crystal; symmetry; case; method; remark; result
V2Au2Al3Ga; Fmmm; -; PET-MAD-S 1.6 (machine-learned potential); -; K0 146 GPa
tetragonal MoNi2Si4Zr; P4mm; -; PET-OMat-S (machine-learned potential); -; mean atomic volume 14.2 Å^3/atom
trigonal AsPb; P-3m1; -; vdW-DF-cx; doubtful: it includes the strain energy of another functional's geometry; total energy with respect to the C2/m structure 119.6 meV per atom
monoclinic C8H18N2Te4; C2/m; +0.75% (100) biaxial strain; HSE12; -; electron effective mass m* 1.16 mₑ
trigonal Al3Ga5SSe7; P3m1; external pressure of 1 GPa; r2SCAN+D3(BJ); -; hole conductivity effective mass (directional harmonic mean) 0.508 mₑ
trigonal AsCNbZr; P-3m1; -1.2% (10-10) biaxial strain; DFT (r2SCAN); -; "lattice constant c 24.12 Å; D_calc 7.443 g/cc; average nearest-neighbor distance 2.382 Å; shortest center-to-vertex distance in the Nb coordination polyhedron 2.244 Å; longest Nb bond length in the first coordination shell 2.290 Å; out-of-plane strain ε⊥ for the (10-10) orientation 0.979 %"
chalcopyrite AgAlS2; I-42d; -; PET-OMat-S (machine-learned potential); -; formation energy per atom -0.77 eV per atom
orthorhombic Mo5Zr; Cmmm; -; OFR2; -; average DOS within approximately ±0.2 eV of the Fermi level 0.494 states/eV per atom